At the DFT (LDA) level, trigonal Cd<sub>2</sub>SeTe (P3m1, no. 156) (at 4 GPa) shows a volume per atom of 28 A^3/atom.

According to PBE+D3(BJ), hexagonal Ga<sub>2</sub>SeS (P6<sub>3</sub>mc, no. 186) (ε_[1-100] = +2%, uniaxial) has a frequency of the lowest Γ-point optical mode (negative values denote imaginary frequencies) of 22.10 1/cm.

According to SevenNet-l3i5 (machine-learned potential), cubic Ag<sub>2</sub>TaNbO<sub>6</sub> (Fm-3m, no. 225) has a frequency of the lowest Γ-point optical mode (negative values denote imaginary frequencies) of -132.3 1/cm.

According to DFT-PBE, rhombohedral TiMoN (R3m, no. 160) has an electronic DOS in a window of about ±0.2 eV centered on the Fermi energy of 0.566 states/eV per atom, an average v<sub>F</sub> of 3.654 10⁵ m/s, a Voigt–Reuss–Hill shear modulus of 58.40 GPa, an E<sub>Hill</sub> of 161.3 GPa, a c<sub>11</sub> of 377.1 GPa and a c<sub>12</sub> of 116.7 GPa.